Calculated properties

When MgPrPtIn3 in Pmma is calculated with GGA-PBEsol, the density of electronic states g(E) within roughly 0.4 eV on either side of the Fermi level is 1.168 states/eV per atom, the spin polarisation in the vicinity of the Fermi level is 81.03 % and the maximum site-projected spin moment is 2.106 μB.